DFT results

compound, case, functional, remark, result
CH3CHC(O)CHCCHCHC* fragmentation step giving CH3CHC(O)CHC* + CHCHC* on an Ru(0001) slab, -, rev-vdW-DF2, not checked against measurements, energy of reaction with all species adsorbed separately 0.23 eV
the reaction Ir(EtCp)(cod)* → Ir(cod)* + (EtCp)* on Ir(211), "cod: 1,5-cyclooctadiene", RPBE//rev-vdW-DF2, this method puts whole depositions too far uphill, energy of reaction with all species adsorbed separately -2.57 eV
the reaction CCHCHCHCCHO* → CCCHCHCCHO* + H* on Mo(111), -, r2SCAN+rVV10//rev-vdW-DF2, not checked against measurements, energy of reaction with all species adsorbed separately -0.74 eV
bare (111) face of copper, "reaction SiMe3(NEt2) → SiMe3* + NEt2* (SiMe3(NEt2) = (diethylamino)trimethylsilane), cell footprint 0.88 nm²", RPBE//r2SCAN+rVV10, not checked against measurements, "reaction energy with the products still adsorbed and the surface annealed, referenced to the separated reactants 1.86 eV"
amorphous SiO2 surface with an OH density of 4.1 nm⁻², "reaction [C2H3O2]* + HfCp2Cl2 → Cl* + [C2H3O2]Hf(C5H5)2Cl (HfCp2Cl2 = dichlorobis(cyclopentadienyl)hafnium) at a full inhibitor layer of acetic acid (bound by AcOH + OH* → C2H3O2* + H2O; 3.4 per nm²), cell footprint 1.45 nm²", HSE06-D3(BJ)//r2SCAN+rVV10, not checked against measurements; a spectator ligand has slipped on or left its metal; one patch of a glass that a learned potential made; the slab has a lower form, reaction energy from the separated reactants to the adsorbed products 0.18 eV
bare (110) face of tungsten, "reaction Hf(MeCp)2Me(OMe) → Hf(MeCp)2(OMe)* + Me* (Hf(MeCp)2Me(OMe) = methoxo(methyl)bis(methylcyclopentadienyl)hafnium) at a full inhibitor layer of trimethoxy(propyl)silane (bound by Si(nPr)(OMe)3 → SiC5H13O2* + CH2O* + ½ H2; 2.0 per nm²), cell footprint 1.48 nm²", rev-vdW-DF2//r2SCAN+rVV10, "not checked against measurements; a product has no bond to the surface, and might desorb; the inhibitors move aside, over an unknown barrier", reaction energy from the separated reactants to the adsorbed products -0.12 eV
β-Si3N4(0001) with 6.0 OH and 6.0 NH per nm², "reaction O-H* + HfCp2Me2 → O-Hf(C5H5)Me2* + CpH (HfCp2Me2 = bis(cyclopentadienyl)dimethylhafnium), 1.50 nm² cell", ωB97M-V//r2SCAN+rVV10, not checked against measurements; the slab has a lower form, "reaction energy from the separated reactants to the adsorbed products -0.76 eV; reaction energy to the fully separated products, referenced to the separated reactants -0.38 eV; E_des of the gaseous product 0.38 eV"